First-principles data

| Crystal | Symmetry | Case | Method | Result |
|---|---|---|---|---|
| ScPdSi | #187 | - | HSE06 hybrid DFT | formation energy -1.09 eV/atom |
| CsNdS₂ | #194 | biaxially strained by -1.5% in the (0001) plane | PBEsol+SOC | magnetic moment 0.74 μ_B/atom |
| SrThCl₆ | #148 | +2.25% shear, axes [112̄0] and [0001] | MS0 | energy relative to the unstrained structure 0.576 meV/atom; shearing stress 0.246 GPa |
| KScPo₂ | #194 | - | r²SCANh | computed smallest direct gap 1.977 eV |